{"formula": "Ta2WGe3Si3", "sg": "C2", "case": "manganese-on-tantalum substitution, site fraction 1/6", "xc": "DFT-PBEsol", "density of states N(E) averaged over approximately E_F ± 0.4 eV [states/eV per atom]": 0.332}
{"formula": "Hf2MnB2", "sg": "P4/mbm", "case": "copper-on-manganese substitution, site fraction 1/6", "xc": "DFT (r2SCAN)", "density of states N(E) averaged over approximately E_F ± 0.4 eV [states/eV per atom]": 0.406}
{"formula": "UAu2", "sg": "P6/mmm", "case": "(10-10) surface, 16.6 Å film", "xc": "DFT (r2SCAN)", "remark": "not the ground state; doubtful: it includes the strain energy of another functional's geometry", "γ_surf [J/m2]": 1.34}
{"formula": "Rb2PdH4", "sg": "P42/mnm", "case": "(1 0 0) slab, t_film = 11.6 Å", "xc": "hybrid DFT (HSE06)", "film thickness (nucleus to nucleus) [angstrom]": 10.73, "minimum atomic pair distance r_min [angstrom]": 1.634}
{"formula": "Ga2AlAs3", "sg": "Cc", "case": "neutral aluminum interstitial, cell size N_atoms = 48", "xc": "DFT-PBEsol", "calculated widest band gap in the vicinity of the Fermi level [eV]": 0.384, "calculated E_LUMO − E_HOMO [eV]": 0.000}
{"formula": "Au5Zn4Ge", "sg": "P4/mmm", "case": "(101) surface, 12.5 Å film", "xc": "HSE12s", "remark": "doubtful: it includes the strain energy of another functional's geometry", "γ_surf [J/m2]": 0.95}
{"formula": "ZrAsS", "sg": "C2/m", "case": "neutral sulfur vacancy defect, cell size N_atoms = 30", "xc": "DFT (r2SCAN)", "density of states N(E) averaged over approximately E_F ± 0.4 eV [states/eV per atom]": 0.211}
{"formula": "NaGaO2", "sg": "Pna21", "case": "(0 1 0) slab, t_film = 10.8 Å", "xc": "SevenNet-0 (machine-learned potential)", "γ_surf [J/m2]": 1.02}